Simulation summary

Compound & Symmetry & System & Functional & Remark & Result \\
\hline
wurtzite indium(III) nitride & - & zinc interstitial, atoms exchanged with reservoirs of the pure elements & HSE06 & an unsure finite-size correction; a lower state may be missing; not checked against measurements & defect formation energy E^f for a mid-gap Fermi level 0.48 eV; stable charge state q at midgap E$_F$ 2 e; formation energy E$_f$ of the defect with charge +2 for a Fermi level at the top of the valence band -0.20 eV \\
rutile SnO2 & P42/mnm & Cu on Sn's site, with the pure elements as reservoirs & r²SCAN with HSE06 band edges & not checked against measurements & defect formation energy E^f for a mid-gap Fermi level 5.82 eV; stable charge state q at midgap E$_F$ -1 e \\
ordered In$_{0.125}$Al$_{0.875}$N & Cm & indium-site molybdenum, ordered compound, μ$_i$ set to the pure elements & HSE06 & a hybrid suits this metal reservoir poorly; not checked against measurements & defect formation energy E^f for a mid-gap Fermi level 0.35 eV; stable charge state q at midgap E$_F$ 1 e; formation energy E$_f$ of the defect with charge +3 for a Fermi level at the top of the valence band -4.60 eV; formation energy E$_f$ of the defect with charge +2 for a Fermi level at the top of the valence band -3.59 eV; formation energy E$_f$ of the defect with charge +1 for a Fermi level at the top of the valence band -1.93 eV; formation energy E$_f$ of the defect with charge 0 for a Fermi level at the top of the valence band 1.72 eV \\
monoclinic ZrO2 & P21/c & interstitial Mn, with the pure elements as reservoirs & rev-vdW-DF2 with HSE06 band edges & a lower state may be missing; not checked against measurements & defect formation energy E^f for a mid-gap Fermi level 0.80 eV; stable charge state q at midgap E$_F$ 2 e \\
Cu2O & Pn-3m & P on Cu's site, with the pure elements as reservoirs & r²SCAN with HSE06 band edges & not checked against measurements & defect formation energy E^f for a mid-gap Fermi level 0.85 eV; stable charge state q at midgap E$_F$ -1 e \\
tetragonal perovskite BTO & - & molybdenum interstitial, atoms exchanged with reservoirs of the pure elements & r²SCAN with HSE06 band edges & the perfect host is probably unstable at 0 K; a lower state may be missing; not checked against measurements & defect formation energy E^f for a mid-gap Fermi level 2.14 eV; stable charge state q at midgap E$_F$ 5 e \\
ceria (cerium dioxide) & Fm-3m & cerium-site tantalum, atoms exchanged with reservoirs of the pure elements & r²SCAN with HSE06 band edges & not checked against measurements & defect formation energy E^f for a mid-gap Fermi level 1.38 eV; stable charge state q at midgap E$_F$ 1 e \\
2H-molybdenum diselenide & - & molybdenum-site antimony, atoms exchanged with reservoirs of the pure elements & r²SCAN+rVV10 with HSE06 band edges & not checked against measurements & defect formation energy E^f for a mid-gap Fermi level 4.55 eV; stable charge state q at midgap E$_F$ -1 e \\
alpha-gallium(III) oxide & R-3c & gallium-site tungsten, atoms exchanged with reservoirs of the pure elements & r²SCAN with HSE06 band edges & not checked against measurements & defect formation energy E^f for a mid-gap Fermi level -0.80 eV; stable charge state q at midgap E$_F$ 3 e \\
2H-tungsten diselenide & P6$_3$/mmc & tungsten-site phosphorus, atoms exchanged with reservoirs of the pure elements & rev-vdW-DF2 with HSE06 band edges & not checked against measurements & defect formation energy E^f for a mid-gap Fermi level 3.76 eV; stable charge state q at midgap E$_F$ -1 e \\
ordered Hf$_{0.5}$Zr$_{0.5}$O$_2$ & Cmmm & zirconium-site gold, atoms exchanged with reservoirs of the pure elements & rev-vdW-DF2 with HSE06 band edges & not checked against measurements & defect formation energy E^f for a mid-gap Fermi level 11.03 eV; stable charge state q at midgap E$_F$ -1 e \\
4H-silicon carbide & - & carbon-site gallium, at the 2b position with 4 silicon neighbors averaging 1.88 Å away, atoms exchanged with the elements in their pure form & rev-vdW-DF2 with HSE06 band edges & not converged with the cell's size; not checked against measurements & defect formation energy E^f for a mid-gap Fermi level 6.40 eV; stable charge state q at midgap E$_F$ 0.00 e \\
2H-molybdenum disulphide & P6$_3$/mmc & sulfur-site selenium, atoms exchanged with reservoirs of the pure elements & rev-vdW-DF2 with HSE06 band edges & not checked against measurements & defect formation energy E^f for a mid-gap Fermi level 0.39 eV; stable charge state q at midgap E$_F$ 0.00 e \\
hexagonal La2O3 & P-3m1 & Sb on La's site, with the pure elements as reservoirs & HSE06 & a hybrid suits this metal reservoir poorly; not checked against measurements & defect formation energy E^f for a mid-gap Fermi level 5.92 eV; stable charge state q at midgap E$_F$ 0.00 e; formation energy E$_f$ of the defect with charge +2 for a Fermi level at the top of the valence band 1.03 eV; formation energy E$_f$ of the defect with charge 0 for a Fermi level at the top of the valence band 5.92 eV \\
tausonite (STO) & - & strontium-site zinc, atoms exchanged with reservoirs of the pure elements & HSE06 & not checked against measurements & defect formation energy E^f for a mid-gap Fermi level 5.03 eV; stable charge state q at midgap E$_F$ 0.00 e; formation energy E$_f$ of the defect with charge +2 for a Fermi level at the top of the valence band 3.38 eV; formation energy E$_f$ of the defect with charge 0 for a Fermi level at the top of the valence band 5.03 eV \\
monoclinic As2Se3 & P21/c & Ga on As's site, on the 4e site with 3 Se neighbours at a mean 2.42 Å, with the pure elements as reservoirs & r²SCAN+rVV10 with HSE06 band edges & not checked against measurements & defect formation energy E^f for a mid-gap Fermi level -0.67 eV; stable charge state q at midgap E$_F$ 0.00 e \\
tetragonal perovskite PTO & - & magnesium interstitial, atoms exchanged with reservoirs of the pure elements & HSE06 & a lower state may be missing; not checked against measurements & defect formation energy E^f for a mid-gap Fermi level -1.24 eV; stable charge state q at midgap E$_F$ 2 e; formation energy E$_f$ of the defect with charge +2 for a Fermi level at the top of the valence band -4.38 eV; formation energy E$_f$ of the defect with charge +1 for a Fermi level at the top of the valence band -1.73 eV \\
ferroelectric lithium tantalate & R3c & oxygen-site nitrogen, dopant-favourable growth limit, (Δμ_N, Δμ_O) = (-1.03, -3.8) eV with respect to the elements & r²SCAN with HSE06 band edges & not checked against measurements & defect formation energy E^f for a mid-gap Fermi level 2.02 eV \\
bixbyite yttria & - & sodium interstitial, atoms exchanged with reservoirs of the pure elements & rev-vdW-DF2 with HSE06 band edges & a lower state may be missing; not checked against measurements & defect formation energy E^f for a mid-gap Fermi level 0.75 eV; stable charge state q at midgap E$_F$ 1 e \\
ordered Ga$_{0.125}$Al$_{0.875}$N & Cm & gallium-site tantalum, ordered compound, μ$_i$ set to the pure elements & r²SCAN with HSE06 band edges & not checked against measurements & defect formation energy E^f for a mid-gap Fermi level 0.47 eV; stable charge state q at midgap E$_F$ 2 e \\
CuAu-I Ga$_{0.5}$Al$_{0.5}$As & - & carbon interstitial, ordered compound, μ$_i$ set to the pure elements & HSE06 & a lower state may be missing; not checked against measurements & defect formation energy E^f for a mid-gap Fermi level 4.61 eV; stable charge state q at midgap E$_F$ 0.00 e; formation energy E$_f$ of the defect with charge +1 for a Fermi level at the top of the valence band 4.18 eV; formation energy E$_f$ of the defect with charge 0 for a Fermi level at the top of the valence band 4.61 eV; formation energy E$_f$ of the defect with charge -1 for a Fermi level at the top of the valence band 5.84 eV; formation energy E$_f$ of the defect with charge -2 for a Fermi level at the top of the valence band 7.29 eV \\
HfO$_2$ (hafnia) & Pca2$_1$ & oxygen-site fluorine, substitutional 4a site bonded to 3 Hf and 1 O, mean bond length at the site 2.21 Å, atoms exchanged with the pure elemental phases & r²SCAN with HSE06 band edges & not checked against measurements & defect formation energy E^f for a mid-gap Fermi level -0.66 eV; stable charge state q at midgap E$_F$ 1 e \\
c-silicon & - & platinum interstitial, atoms exchanged with reservoirs of the pure elements & r²SCAN with HSE06 band edges & a lower state may be missing; not checked against measurements & defect formation energy E^f for a mid-gap Fermi level 1.14 eV; stable charge state q at midgap E$_F$ 0.00 e \\
orthorhombic tantalum(V) nitride & - & tantalum-site aluminum, Wyckoff position 8f, coordinated by 6 N at 2.09 Å on average, all Δμ = 0 & rev-vdW-DF2 with HSE06 band edges & not checked against measurements & defect formation energy E^f for a mid-gap Fermi level 2.27 eV; stable charge state q at midgap E$_F$ -2 e \\
zinc-blende GaAs & F-43m & Cr on Ga's site, with the pure elements as reservoirs & rev-vdW-DF2 with HSE06 band edges & not checked against measurements & defect formation energy E^f for a mid-gap Fermi level 1.79 eV; stable charge state q at midgap E$_F$ 0.00 e \\
α-quartz silicon dioxide & - & chromium interstitial, atoms exchanged with reservoirs of the pure elements & rev-vdW-DF2 with HSE06 band edges & a lower state may be missing; not checked against measurements & defect formation energy E^f for a mid-gap Fermi level 2.97 eV; stable charge state q at midgap E$_F$ 1 e \\
bixbyite indium(III) oxide & - & silicon interstitial, atoms exchanged with reservoirs of the pure elements & r²SCAN with HSE06 band edges & a lower state may be missing; an unsure finite-size correction; not checked against measurements & defect formation energy E^f for a mid-gap Fermi level -4.58 eV; stable charge state q at midgap E$_F$ 4 e \\
zinc-blende gallium antimonide & F-43m & titanium interstitial, atoms exchanged with reservoirs of the pure elements & r²SCAN+rVV10 with HSE06 band edges & an unsure finite-size correction; a lower state may be missing; not checked against measurements & defect formation energy E^f for a mid-gap Fermi level 1.07 eV; stable charge state q at midgap E$_F$ 1 e \\
ferroelectric SBT & - & bismuth-site potassium, atoms exchanged with reservoirs of the pure elements & rev-vdW-DF2 with HSE06 band edges & not checked against measurements & defect formation energy E^f for a mid-gap Fermi level 0.22 eV; stable charge state q at midgap E$_F$ -2 e \\
α-quartz germania & - & oxygen-site fluorine, atoms exchanged with reservoirs of the pure elements & HSE06 & not checked against measurements & defect formation energy E^f for a mid-gap Fermi level -0.45 eV; stable charge state q at midgap E$_F$ 1 e; formation energy E$_f$ of the defect with charge +1 for a Fermi level at the top of the valence band -3.38 eV; formation energy E$_f$ of the defect with charge -1 for a Fermi level at the top of the valence band 5.28 eV \\
C (carbon) & Fd-3m & lithium interstitial, atoms exchanged with reservoirs of the pure elements & rev-vdW-DF2 with HSE06 band edges & a lower state may be missing; not checked against measurements & defect formation energy E^f for a mid-gap Fermi level 6.59 eV; stable charge state q at midgap E$_F$ 1 e \\
β-molybdenum disilicide & P6$_2$22 & silicon-site boron, atoms exchanged with reservoirs of the pure elements & HSE06 & an unsure finite-size correction; not checked against measurements & defect formation energy E^f for a mid-gap Fermi level 1.10 eV; stable charge state q at midgap E$_F$ -1 e; formation energy E$_f$ of the defect with charge -1 for a Fermi level at the top of the valence band 1.36 eV \\